Computed values

## (11-20)-oriented CGePbSi surface (space group No. 156), 3.8 Å thick film
GGA-PBEsol results
mean distance to the nearest neighbour: 2.020 Å
distance between the film's outermost nuclei: 2.948 Å
shortest distance between two atoms: 1.766 Å

## TiGeSi (space group C2/c), (001) surface, 4.4 Å film
GGA-PBE results
mean distance to the nearest neighbour: 2.528 Å
distance between the film's outermost nuclei: 2.451 Å
shortest distance between two atoms: 2.413 Å

## (010)-oriented MnNiP surface (space group No. 62), 6.9 Å thick film
DFT-LDA results
mean distance to the nearest neighbour: 2.203 Å
distance between the film's outermost nuclei: 5.310 Å
shortest distance between two atoms: 2.162 Å

## (001)-oriented rock-salt LaP surface, 15.1 Å thick film
GGA-PBE results
mean distance to the nearest neighbour: 2.967 Å
distance between the film's outermost nuclei: 12.00 Å
shortest distance between two atoms: 2.929 Å